{"compound": "hcp elemental magnesium", "space_group": "P6_3/mmc, hexagonal", "system": "uniaxial strain ∥ [11-20]: -2.4%", "method": "CHGNet 0.3.0 (machine-learned potential)", "E_strain [meV per atom]": 1.139, "longitudinal stress in uniaxial tension (+) or compression (−) [GPa]": -0.637}
{"compound": "rock-salt baria", "system": "applied [001]–[110] shear of +4.5%", "method": "rigid-ion Morse (force field)", "E_strain [meV per atom]": 2.253, "σ_shear [GPa]": 0.772}
{"compound": "ordered Al0.5Ga0.5N", "space_group": "R3m, rhombohedral", "system": "+1.6% equibiaxial strain in (0001), other strain components zero", "method": "DFT-r2SCAN", "E_strain [meV per atom]": 8.827, "half-trace of the in-plane stress tensor (compression negative) [GPa]": 7.833}
{"compound": "PtSn2S4Se2", "space_group": "C2/m, monoclinic", "system": "+1% equibiaxial strain in (100), other strain components zero", "method": "r2SCAN+D3(BJ)", "E_strain [meV per atom]": 1.777, "half-trace of the in-plane stress tensor (compression negative) [GPa]": 1.220}
{"compound": "molybdenum dinitride (MoN2)", "space_group": "P6_3/mmc, hexagonal", "system": "uniaxial strain ∥ [11-20]: -2.4%", "method": "DFT-PBEsol", "E_strain [meV per atom]": 8.481, "longitudinal stress in uniaxial tension (+) or compression (−) [GPa]": -12.19}
{"compound": "ordered ZnGe0.5Si0.5N2", "space_group": "I-4, tetragonal", "system": "-2% isotropic strain within the (001) plane", "method": "DFT-PBEsol", "E_strain [meV per atom]": 7.613, "half-trace of the in-plane stress tensor (compression negative) [GPa]": -5.449}
{"compound": "alpha-gallium sesquioxide", "space_group": "R-3c, rhombohedral", "system": "-3.6% isotropic strain within the (10-10) plane", "method": "DFT-PBEsol", "E_strain [meV per atom]": 30.14, "half-trace of the in-plane stress tensor (compression negative) [GPa]": -14.11}
{"compound": "ordered Si0.5Sn0.5", "space_group": "P-6m2, hexagonal", "system": "-1% isotropic strain within the (0001) plane", "method": "WC", "E_strain [meV per atom]": 2.581, "half-trace of the in-plane stress tensor (compression negative) [GPa]": -1.541}
{"compound": "Zn3CuTe4", "space_group": "P-43m, cubic", "system": "-2% isotropic strain within the (110) plane", "method": "DFT-HSE06", "E_strain [meV per atom]": 5.111, "half-trace of the in-plane stress tensor (compression negative) [GPa]": -1.518}
{"compound": "strontium monotelluride (SrTe)", "space_group": "P6_3/mmc, hexagonal", "system": "uniaxial strain ∥ [11-20]: +1.2%", "method": "PET-MAD-S 1.6 (machine-learned potential)", "E_strain [meV per atom]": 0.751, "longitudinal stress in uniaxial tension (+) or compression (−) [GPa]": 0.535}
{"compound": "wurtzite aluminium nitride", "system": "uniaxial strain ∥ [0001]: -2%", "method": "DFT-PBEsol", "E_strain [meV per atom]": 3.991, "longitudinal stress in uniaxial tension (+) or compression (−) [GPa]": -5.908}
{"compound": "ZnAlBO4", "space_group": "I-4", "system": "+1.6% biaxial strain in the (001) plane, other dimensions held", "method": "r2SCAN+D4", "E_strain [meV per atom]": 5.654, "half-trace of the in-plane stress tensor (compression negative) [GPa]": 5.551}